crystal, case, method, remark, result
Si at an Ti site in a-TiSi, site average, PBEsol on r²SCAN geometries, not checked against measurements; a learned potential made the glass, substitution energy (against bulk Si and bulk Ti) 1.36 eV
HCl adsorbed on Cl-precovered Ir(111) with 6.8 Cl atoms per nm², A = 1.03 nm², RPBE//rev-vdW-DF2, the same calculation in rev-vdW-DF2 missed its lab check on clean surfaces; an adsorbed state may be short-lived, adsorption energy (negative if bound) 0.04 eV
Bi-doped tetragonal (P42/nmc) Hf0.5Zr0.5O2 with Bi on 12.5% of cation sites and compensating vacancies on 3.12% of O sites, "σ = 0, single SQS configuration, Hf14Zr14Bi4O62", DFT (LDA), "the same calculation in r2SCAN+rVV10 missed its lab check; the tetragonal cell is distorted, and is tetragonal only on average", mean static permittivity (at fixed strain) 37.7; lowest principal static permittivity (at fixed strain) 24.4; middle principal static permittivity (at fixed strain) 38.9; highest principal static permittivity (at fixed strain) 49.9
gaseous Nb(NMe2)2, name: bis(dimethylamido)niobium, B2GP-PLYP-D3(BJ)//ωB97X-D3(BJ), not checked against measurements, vertical ionization energy 5.83 eV; adiabatic ionization energy 5.49 eV